Computed values

Crystal, Symmetry, Method, Result
Pd3GeSe, "Pmc2_1, #26", DFT-r2SCAN, imaginary dielectric function ε2 (interband only) at 3 eV 11; imaginary dielectric function ε2 (interband only) at 5 eV 5.8
Nb2Ni3Ir3, "Pmmm, #47", DFT-r2SCAN, imaginary dielectric function ε2 (interband only) at 3 eV 31; imaginary dielectric function ε2 (interband only) at 5 eV 9.2
Ca2Pd3Al, "R-3m, #166", DFT-r2SCAN, imaginary dielectric function ε2 (interband only) at 0.5 eV 25; imaginary dielectric function ε2 (interband only) at 0.75 eV 46; imaginary dielectric function ε2 (interband only) at 1 eV 41; imaginary dielectric function ε2 (interband only) at 1.25 eV 36; imaginary dielectric function ε2 (interband only) at 1.5 eV 29; imaginary dielectric function ε2 (interband only) at 2 eV 12
Sc5AgAu4, "P4/mmm, #123", DFT-r2SCAN, imaginary dielectric function ε2 (interband only) at 3 eV 7.5; imaginary dielectric function ε2 (interband only) at 5 eV 6.9
La6AgSn, "I4/mmm, #139", DFT-r2SCAN, imaginary dielectric function ε2 (interband only) at 0.5 eV 97; imaginary dielectric function ε2 (interband only) at 0.75 eV 68; imaginary dielectric function ε2 (interband only) at 1 eV 52; imaginary dielectric function ε2 (interband only) at 1.25 eV 41; imaginary dielectric function ε2 (interband only) at 1.5 eV 32; imaginary dielectric function ε2 (interband only) at 2 eV 22
Ca2LaInO, "P4/mmm, #123", DFT-r2SCAN, imaginary dielectric function ε2 (interband only) at 0.5 eV 22; imaginary dielectric function ε2 (interband only) at 0.75 eV 17; imaginary dielectric function ε2 (interband only) at 1 eV 15; imaginary dielectric function ε2 (interband only) at 1.25 eV 14; imaginary dielectric function ε2 (interband only) at 1.5 eV 17; imaginary dielectric function ε2 (interband only) at 2 eV 15
Sc5Ru4Pd, "P4/mmm, #123", DFT-r2SCAN, imaginary dielectric function ε2 (interband only) at 3 eV 13; imaginary dielectric function ε2 (interband only) at 5 eV 12
RhPt3Ga, "Cmcm, #63", DFT-r2SCAN, imaginary dielectric function ε2 (interband only) at 0.5 eV 87; imaginary dielectric function ε2 (interband only) at 0.75 eV 73; imaginary dielectric function ε2 (interband only) at 1 eV 61; imaginary dielectric function ε2 (interband only) at 1.25 eV 56; imaginary dielectric function ε2 (interband only) at 1.5 eV 40; imaginary dielectric function ε2 (interband only) at 2 eV 30
Sc2Ni2Be, "C2/c, #15", DFT-r2SCAN, imaginary dielectric function ε2 (interband only) at 3 eV 13; imaginary dielectric function ε2 (interband only) at 5 eV 6.4
BaMgRuIn2, P4/mmm, DFT-r2SCAN, imaginary dielectric function ε2 (interband only) at 3 eV 12; imaginary dielectric function ε2 (interband only) at 5 eV 5.8
Ca2Rh3GaGe4, "P-4m2, #115", DFT-r2SCAN, imaginary dielectric function ε2 (interband only) at 0.5 eV 83; imaginary dielectric function ε2 (interband only) at 0.75 eV 50; imaginary dielectric function ε2 (interband only) at 1 eV 36; imaginary dielectric function ε2 (interband only) at 1.25 eV 25; imaginary dielectric function ε2 (interband only) at 1.5 eV 17; imaginary dielectric function ε2 (interband only) at 2 eV 10
YSc2ZrAs4, "P2/m, #10", DFT-r2SCAN, imaginary dielectric function ε2 (interband only) at 0.5 eV 3.6; imaginary dielectric function ε2 (interband only) at 0.75 eV 5.4; imaginary dielectric function ε2 (interband only) at 1 eV 7.4; imaginary dielectric function ε2 (interband only) at 1.25 eV 8.7; imaginary dielectric function ε2 (interband only) at 1.5 eV 9.1; imaginary dielectric function ε2 (interband only) at 2 eV 11
Y4Rh3Si, "Pmm2, #25", DFT-r2SCAN, imaginary dielectric function ε2 (interband only) at 3 eV 12; imaginary dielectric function ε2 (interband only) at 5 eV 6.0
Ba3Au4Ge2, "C2/m, #12", DFT-r2SCAN, imaginary dielectric function ε2 (interband only) at 3 eV 3.9; imaginary dielectric function ε2 (interband only) at 5 eV 7.2
Ti2MoAu2, "Cmmm, #65", DFT-r2SCAN, imaginary dielectric function ε2 (interband only) at 0.5 eV 60; imaginary dielectric function ε2 (interband only) at 0.75 eV 34; imaginary dielectric function ε2 (interband only) at 1 eV 32; imaginary dielectric function ε2 (interband only) at 1.25 eV 36; imaginary dielectric function ε2 (interband only) at 1.5 eV 33; imaginary dielectric function ε2 (interband only) at 2 eV 33
Au4SnP10, "R3m, #160", DFT-r2SCAN, imaginary dielectric function ε2 (interband only) at 3 eV 17; imaginary dielectric function ε2 (interband only) at 5 eV 12